Computed values

PBEsol with a finer k-mesh on r2SCAN+rVV10 geometries gives an orthorhombic (Pca2_1) Hf₀.₅Zr₀.₅O₂(001) ferroelectric capacitor with Ti-terminated TiN(111) electrodes at zero bias (8 cation planes thick, ordered alloy, rock-salt TiN strained to fit the film, abrupt single-domain model, polarization counted from cubic fluorite, with Ru in place of the metal of the electrode's first plane at its top interface, at the top electrode) (remark: the same calculation in r2SCAN+rVV10 missed its lab check; includes any change in the interface's bonding) a change in the electron barrier on polarization switching (pointing away from the electrode minus toward it) of -1.24 eV.

ωB97M-V//ωB97X-D3(BJ) predicts that the gas-phase reaction WOCl₃F + HCl → WOCl₄ + HF (remark: this method missed its lab check on transition metals' reaction enthalpies) has a reaction enthalpy at 298 K of 27.1 kJ/mol, a Gibbs energy of reaction at 100 °C and 1 bar of 32.3 kJ/mol, a Gibbs energy of reaction at 200 °C and 1 bar of 33.7 kJ/mol, a Gibbs energy of reaction at 300 °C and 1 bar of 35.1 kJ/mol and a Gibbs energy of reaction at 400 °C and 1 bar of 36.5 kJ/mol.

RPBE//r2SCAN+rVV10 predicts that the reaction O-H* + ZnEt2 → O-ZnEt* + C2H6 (first ligand exchange) on Ge(100)-(2×1), OH + H on every dimer, non-alternating (all OH on the same side of the dimer row) (1.28 nm² supercell) (remark: not checked against measurements) has an adsorption energy before reaction (negative if bound) of 0.43 eV, a reaction energy (from the separated reactants to the separated products) of -0.84 eV, a reaction energy (from the separated reactants to the adsorbed products, before desorption) of -0.67 eV and a desorption energy of the gaseous product of -0.17 eV.

BEEF-vdW on rev-vdW-DF2 geometries predicts that an ordered monolayer of the thiol C8H18S (R-SH → RS* + H*, R = octyl, H* on a surface anion) on bare hex-La₂O₃(0001) (molecules packed at 3.74 per nm², 2 to a cell) (remark: not checked against measurements; includes a rearrangement of the surface) has a reaction energy per molecule (from the uncoated surface and the gas, negative if favourable) of -1.57 eV.

r²SCAN gives Ir on Zr's site in monoclinic ZrO2 (P21/c) (net spin 1 μB at charge -2 and 0 μB at charge -3) (remark: one charge is never the lowest (negative U); such values missed their lab check) a relaxation energy (charge -2, from the geometry of charge -3) of 0.77 eV, a Huang Rhys factor (charge -2, from the geometry of charge -3) of 18, an effective phonon energy (charge -2, along the -2/-3 configuration coordinate) of 33 meV, a relaxation energy (charge -3, from the geometry of charge -2) of 0.75 eV, a Huang Rhys factor (charge -3, from the geometry of charge -2) of 17 and an effective phonon energy (charge -3, along the -2/-3 configuration coordinate) of 35 meV.

PBEsol gives the band of the C-C stretch of CH3 bonded to C (mixed with the skeletal bend at C bonded to three C and Hf; one mode per cell) at the reacting site after the step N-H* + Hf(MeCp)2Me(OMe) → N-Hf(MeCp)2(OMe)* + CH4 on (0001)-oriented β-Si₃N₄ with 6.0 NH₂ and 6.0 NH surface species per nm² (1.5 nm² surface cell) (remark: not checked against measurements; the product may have lower forms; rough, from few k-points) an infrared intensity (per cell, summed over both in-plane directions) of 29 km/mol.

HSE06 predicts that an O vacancy near the interface of SiO2 on Si(001) (model 3) (0.9 Å into the Si from interface 1, total charge +1, reaction: Si-H-Si → Si-Si + H on a nearby anion) (remark: one path at one site in one model; not checked against measurements) has a forward barrier of 1.80 eV, a reverse barrier of 1.07 eV and a reaction energy (final less initial state) of 0.73 eV.

r²SCAN gives the Mg–Zr complex (Mg_{Al}–Zr_{Al}) in aluminum nitride (charge 0, atom: Mg with 4 N at 1.99 to 2.07 Å, part of the defect) a Bader charge of Mg (ground state) of 1.61 e.

LAK on r2SCAN geometries gives a Zn atom (bonded to 3 O; to 4 O without the defect; 1.66 Å from the defect) at an O vacancy with one H 2.6 Å away (charge -1; as H on metal; the missing O was bonded to 2 In and 1 Zn; the metals nearest to the vacant site are Zn at 1.7 Å, In at 1.7 Å, In at 1.9 Å, In at 3.2 Å and Zn at 3.7 Å) in amorphous indium-zinc oxide (1:2 In:Zn) (remark: such values missed their lab check; a learned potential made the glass; metals trap two of the electrons, and in HSE06 such forms are almost never as stable as charge +1) a quadrupole coupling C_Q of ⁶⁷Zn of -9.4 MHz.

PBEsol ΔSCF on r2SCAN geometries predicts that an Al atom (bonded to 4 O at 1.78 to 1.90 Å and 1 Mo at 3.14 Å; 2.2 Å from the defect's centre; 2.4 Å into the amorphous Al2O3 from the electrode's outer plane) at an O vacancy (1.2 Å outside the electrode's outer plane) in a stack of metal-insulator-metal stack (amorphous Al₂O₃, Mo(110) electrodes, O excess of 6.2 atoms/nm²) (remark: atoms' shifts narrowly missed their lab check; one small model of the interface; the stack has a lower, rebuilt form; the frozen core made Al's shifts 12% off in test molecules) has a core-level Al 2p binding-energy shift (relative to the same atom without the defect) of -0.29 eV, an initial-state part of the Al 2p shift (relative to the same atom without the defect) of -0.03 eV and a final-state (screening) part of the Al 2p shift (relative to the same atom without the defect) of -0.26 eV.

transition-state theory on PBEsol gives an isolated Ru adatom at the A step of stepped Ru(0001), the step having a square microfacet and Sn in every third edge site (remark: the same calculation in r2SCAN+rVV10 missed its lab check on barriers; the adatom is metastable, as it's lower once it enters or rearranges the surface; functionals disagree on its spin; the added element's arrangement is assumed; the prefactor is assumed, and may be tenfold off) a rate per path of descending the step by exchange (25 °C) of 38000 s⁻¹, a rate per path of descending the step by exchange (100 °C) of 1.5e+06 s⁻¹, a rate per path of descending the step by exchange (250 °C) of 9.8e+07 s⁻¹ and a rate per path of descending the step by exchange (400 °C) of 1e+09 s⁻¹.

ωB97M-V/C-PCM//B3LYP-D4 gives Ti–O bond rupture upon HF₂⁻ attack on the Ti-silicate model compound Ti(OH)₃-OSi(OH)₃ in aqueous media (3 added explicit waters, c(etchant) = 1 mol/L, via initial addition of the new group to the metal) (remark: this method missed its lab check; the change with temperature is unreliable; the metal has fewer neighbors than in many solids, so may react far more easily than its film; the metal may hold too few waters; ωB97M-V's barriers on metals are below measured ones; forms with a further bridge, which can be much lower, were left out) a log10 of the Eyring rate per bond in s⁻¹ (80 °C, 1 mol/L of etchant) of 7.2.